Calculated properties

formula & symmetry & functional & remark & result \\
\hline
K$_2$PtSe$_2$ & Cmc2$_1$ & LDA & doubtful & hole mass (harmonic mean over directions) 2.149 m_e \\
Li$_{12}$SbAs$_3$ & Pm-3m & LDA & - & hole mass (harmonic mean over directions) 0.326 m_e \\
GeBi$_2$Se$_4$ & R3m & r2SCAN+rVV10 & doubtful: the gap is so narrow that the bands may be inverted & hole mass (harmonic mean over directions) 0.377 m_e \\
CsClF & I4/mmm & r2SCAN+rVV10 & doubtful & hole mass (harmonic mean over directions) 5.661 m_e \\
CdZn$_3$Se$_3$Te & R3m & mTASK & - & hole mass (harmonic mean over directions) 0.354 m_e \\
Cd$_2$Al$_3$InO$_8$ & R-3m & r2SCAN & - & hole mass (harmonic mean over directions) 1.763 m_e; highest zone-centre vibration of the computed cell 724.0 cm⁻¹; energy of mixing from CdAl2O4 and CdIn2O4 in the Fd-3m structure 19.00 meV/atom \\
MgZn$_2$S$_2$Se & P3m1 & WC & - & hole mass (harmonic mean over directions) 0.351 m_e \\
CdGaAsSe & R3m & r2SCAN & - & hole mass (harmonic mean over directions) 0.105 m_e \\
ZnCdOS & Cc & PBEsol & - & hole mass (harmonic mean over directions) 0.232 m_e; shear modulus (Hill average) 24.57 GPa; Young's modulus (Hill average) 67.73 GPa; highest zone-centre vibration of the computed cell 472.9 cm⁻¹; energy of mixing from Cd2OS and Zn2OS in the I-42d structure -2.459 meV/atom; Poisson's ratio (Hill average) 0.378 \\
Ca$_2$PbCl$_6$ & C2/m & MS1 & - & hole mass (harmonic mean over directions) 1.890 m_e \\
In4GaAs4Sb & R3m & MGGAC & - & hole mass (harmonic mean over directions) 0.174 m_e \\
CaSnAs$_2$O$_8$ & C2/m & PBEsol & doubtful & hole mass (harmonic mean over directions) 2.044 m_e \\
MgZn$_2$SSe$_2$ & Cmc2$_1$ & r2SCAN & - & hole mass (harmonic mean over directions) 0.467 m_e \\
TiSi$_6$C$_7$ & R3m & GFN1-xTB (tight binding) & - & hole mass (harmonic mean over directions) 1.415 m_e \\
Mg$_3$STe$_2$ & P-3m1 & WC & - & hole mass (harmonic mean over directions) 0.321 m_e \\
ScCuOTe & P4/nmm & r2SCAN & - & hole mass (harmonic mean over directions) 0.430 m_e \\
GaIn4P2As3 & I-4m2 & r2SCAN & - & hole mass (harmonic mean over directions) 0.092 m_e \\
Sr$_4$SbTe$_2$Cl & I4/mmm & LDA & - & hole mass (harmonic mean over directions) 0.431 m_e \\
Ba$_2$ScVO$_6$ & Fm-3m & PBEsol & doubtful: two programs disagree under PBEsol & hole mass (harmonic mean over directions) 1.415 m_e \\
CaInAlSe$_4$ & I-4 & mTASK & doubtful & hole mass (harmonic mean over directions) 1.666 m_e \\
Zn$_4$SiGe$_3$N$_8$ & P1 & PBEsol & - & hole mass (harmonic mean over directions) 0.625 m_e; shear modulus (Hill average) 102.7 GPa; Young's modulus (Hill average) 260.4 GPa; highest zone-centre vibration of the computed cell 829.4 cm⁻¹; energy of mixing from ZnSiN2 and ZnGeN2 in the Pna21 structure 3.802 meV/atom; Poisson's ratio (Hill average) 0.268 \\
Al$_4$PAs$_2$Sb & I-42m & WC & - & hole mass (harmonic mean over directions) 0.264 m_e \\
YAgSSe & Cmm2 & vdW-DF-cx & - & hole mass (harmonic mean over directions) 0.543 m_e \\
CsCaH$_2$F & P4/mmm & r2SCAN+D3(BJ)-ATM & - & hole mass (harmonic mean over directions) 0.764 m_e \\